Calculated properties

We ran DFT-r2SCAN on an In atom (with a share of the trapped electrons; neighbours O at 2.04, 2.08, 2.20 and 2.22 Å; nearest metal Zn at 2.64 Å; 2.11 Å from the defect) at an O vacancy (charge 0; the missing O was bonded to 3 In and 1 Zn; nearest metals Zn at 1.7 Å, In at 2.1 Å, In at 2.1 Å, In at 2.6 Å and In at 3.5 Å) in In-Ga-Zn oxide (amorphous, 2:1:1 metal atomic ratio) (remark: not checked against measurements; a learned potential made the glass; with the core hole its sign may differ) and found that its In 1s binding energy shift in the initial-state approximation, relative to the In mean in the pristine film is 0.22 eV and its initial-state In 1s core-level binding energy shift relative to the same atom in the defect-free structure is -0.05 eV. When the reaction Rh(CH2CHCH2)2* + H* → Rh(CH2CHCH2)* + CH3CHCH2* on Al/Rh-terminated RhAl(110) is calculated with harmonic transition-state theory on RPBE//rev-vdW-DF2, the 200 °C forward rate constant per site at unit coverages, log10(k/s⁻¹) is 6.9, the 300 °C forward rate constant per site at unit coverages, log10(k/s⁻¹) is 8.1, the 400 °C forward rate constant per site at unit coverages, log10(k/s⁻¹) is 9.0 and the lg(k_rev/s⁻¹) at 300 °C, site-normalised, unit coverages is 4.8. We ran ωB97M-V//ωB97X-D3(BJ) on the gas-phase dissociation Mo(NtBu)2Cl⁺ → Mo(NtBu)2 + Cl⁺ (remark: not checked against measurements; a ground state's spin is unsure) and found that its energy change on dissociation at 0 K is 10.36 eV. We ran scalar-relativistic r2SCAN on a pair of neutral Ne and Ni atoms in vacuum (lowest electronic state found, the interaction energy over the bare nuclei's repulsion) (remark: not checked against measurements) and found that its Coulomb screening function at an internuclear distance of 0.45 Å is 0.0832, its Coulomb screening function at an internuclear distance of 0.5 Å is 0.0665, its Coulomb screening function at an internuclear distance of 0.6 Å is 0.0443, its Coulomb screening function at an internuclear distance of 0.7 Å is 0.0308, its Coulomb screening function at an internuclear distance of 0.8 Å is 0.0217 and its Coulomb screening function at an internuclear distance of 0.9 Å is 0.0150. We ran DFT-HSE06 on the Si_O defect in wurtzite BeO (P63mc) (remark: this charge state isn't settled) and found that its distance between Si and its nearest neighbor O in the +6 charge state is 1.60 angstrom, its off-center displacement of Si (charge state +6) is 2.57 angstrom, its distance between Si and its nearest neighbor O in the +4 charge state is 1.70 angstrom, its off-center displacement of Si (charge state +4) is 1.24 angstrom, its distance between Si and its nearest neighbor Be in the +1 charge state is 2.08 angstrom and its off-center displacement of Si (charge state +1) is 0.11 angstrom. We ran optB88-vdW//r2SCAN+rVV10 on hexanethiol adsorbed on methylated amorphous SiO2 with 2.8 Si-CH3/nm² and 1.4 OH/nm² (model of SiOCH) (1.45 nm² cell) (remark: not checked against measurements; one patch of a glass that a learned potential made; the slab may have a lower form) and found that its molecular adsorption energy, E(surface + molecule) − E(surface) − E(molecule) is -1.12 eV. When the gas-phase dissociation MoCpCl(CO)2 → MoCp(CO)2 + Cl is calculated with B2GP-PLYP-D3(BJ)//ωB97X-D3(BJ) (remark: not checked against measurements; a ground state's spin is unsure), the BDE at 0 K is 4.00 eV. When the reaction Al-O + NH3 → Al-NH2 + H-O of one molecule with one Al-O bond in Al2O3 in the amorphous state (at one 1.82 Å bond picked as typical, with the attacked Al bonded to 5 O, and the leaving O to 3 Al at angles of 118° and 132° to the bond) is calculated with transition-state theory on r2SCAN+rVV10 (remark: not checked against measurements; a learned potential made the glass; other bonds change too; may be several orders of magnitude too high; the search is unsure in glasses with a metal; includes the molecule's move from another atom, where it may react more easily; the attacked bond doesn't fully break; no tunnelling or back reaction), the base-10 logarithm of the unimolecular rate constant in s⁻¹ for reaction of the pre-reactive complex at 25 °C is 2.3. We ran RPBE ΔSCF on r2SCAN+rVV10 geometries on a C atom (bonded to 3 H and C; one of 2 alike) of intact adsorbed AlMe2(OiPr) on bare, unpassivated (110) RuAl (coverage 1.00 per nm²) (remark: not checked against measurements; at best metastable, as a reacted form is lower) and found that its core-level C 1s binding-energy shift (relative to C bonded to 3 H and C in gaseous AlMe2(OiPr), after adding the adsorbate-free surface's work function) is -1.04 eV. When the formation of Mo(OH)* and O* from MoO(OH)* on the Mo/N-terminated β-Mo2N(001) slab is calculated with harmonic transition-state theory on optB88-vdW//rev-vdW-DF2 (remark: the same calculation in rev-vdW-DF2 missed its lab check on barriers), the log10 of the rate constant of the forward reaction in s⁻¹ at 200 °C is -5.7, the log10 of the rate constant of the forward reaction in s⁻¹ at 300 °C is -2.2, the log10 of the rate constant of the forward reaction in s⁻¹ at 400 °C is 0.2 and the lg(k_rev/s⁻¹) at 300 °C, site-normalised, unit coverages is 8.3. We ran rev-vdW-DF2//r2SCAN+rVV10 on a neutral Al atom on Ga's site in clean GaN(11-20) surface (1.14 nm² cell) (remark: r2SCAN+rVV10 missed its lab check) and found that its segregation energy from the fifth atomic layer to the top atomic layer (negative if favourable) is 0.34 eV, its segregation energy from the fifth atomic layer to the second atomic layer (negative if favourable) is -0.03 eV, its E_seg (atomic layer 5 → 3, negative if favorable) is 0.03 eV and its segregation energy from the fifth atomic layer to the fourth atomic layer (negative if favourable) is -0.01 eV. When [Ge(C2O4)2(H2O)2]⁰(aq) (octahedral, singlet, ligand bound by 4 carboxyl O; ligand, in any protonation state: oxalate) is calculated with ωB97M-V/SMD//B3LYP-D4 with no outer waters, the WBI_min(Ge–O_carboxyl) is 0.53, the max WBI(Ge–O_carboxyl) is 0.56 and the Ge–OH₂ bond order (Wiberg) is 0.43.